Simulation summary

Q: What does LAK give for Cd3 Mg3 S2 Se4 [Cm]?
A: The energy of mixing from MgCdS2 and MgCdSe2 in the P3m1 structure is 3.127 meV/atom.

Task: estimate the DFT-PBE result for a neutral Ga-on-Sb antisite (site 2 of 2) in As1 Ga5 P2 Sb2 [Cm] (30-atom cell).
Answer: net spin moment of the cell 0.000 μB and largest spin moment on one atom 0.000 μB

Q: What does DFT-r2SCAN give for ordered Sn0.25Si0.75 [P3m1]?
A: The shear modulus (Hill average) is 52.16 GPa, the Young's modulus (Hill average) is 127.5 GPa, the elastic constant C11 is 152.9 GPa, the elastic constant C12 is 41.57 GPa, the elastic constant C13 is 29.13 GPa and the elastic constant C33 is 184.4 GPa.

Task: estimate the PW91 result for a neutral Au-on-Pt antisite (next to 12 Pt) in Au1 Pt7 [Fm-3m] (32-atom cell, Au-rich) (remark: doubtful: it includes the strain energy of another functional's geometry).
Answer: formation energy 0.53 eV

Q: What does DFT-PBEsol give for the (010) surface of GeSi2N4 [P21/m] (7.4 Å film)?
A: The electron affinity is 4.80 eV.

Task: estimate the r2SCAN+SOC result for Hf2 N5 Ti2 Zr1 [C2/m] (remark: doubtful: it includes the strain energy of another functional's geometry).
Answer: formation energy -1.89 eV per atom

Task: estimate the rev-vdW-DF2 result for a 2D form of ordered Hf0.6Zr0.4S2 [C2/m] (2 layers).
Answer: calculated band gap 1.08 eV

Q: What does DFT-PBEsol give for B3 Hf8 N1 O4 [R-3m]?
A: The formation energy is -1.83 eV per atom.

Q: What does DFT-r2SCAN give for the (11-20) surface of Al2 As1 Bi1 [R3m] (4.2 Å film)?
A: The electron affinity is 3.52 eV.

Task: estimate the DFT-PBEsol result for the (10-10) surface of Cu1 Ta1 [R-3m] (4.0 Å film).
Answer: mean distance to the nearest neighbour 2.551 Å, distance between the film's outermost nuclei 2.760 Å and shortest distance between two atoms 2.493 Å

Task: estimate the HSEsol result for a sheet of PbSnBr4.
Answer: ionization energy 7.18 eV

Q: What does r2SCAN+D3(BJ) give for Ga1 In5 Se6 [Cm]?
A: The hole mass (harmonic mean over directions) is 0.239 m_e.

Q: What does DFT-r2SCAN give for the (110) surface of zinc-blende GaN [F-43m] (4.9 Å film)?
A: The ionization energy is 5.72 eV.
Experiment gives GaN (P63mc) an ionisation energy of 7.5 eV (p-type; sum of electron affinity and band gap).

Q: What does DFT-PBE give for S-site As (site 1 of 3) in Hf1 S3 Se1 Zr1 [P3m1] (1 in 12) (remark: doubtful)?
A: The net spin moment of the cell is 0.000 μB and the largest spin moment on one atom is 0.000 μB.

Task: estimate the RPBE result for a (0001) film of Ag (about 7 Å thick, with Co for the outermost Ag).
Answer: density of states within about 0.2 eV of the Fermi level 1.928 states/eV per atom, spin polarisation near the Fermi level -82.26 % and largest spin moment on one atom 1.971 μB

Q: What does MACE-MPA-0 (machine-learned potential) give for a neutral H interstitial in GeSi2 [C2/m] (36-atom cell, Si-rich)?
A: The formation energy is 0.99 eV.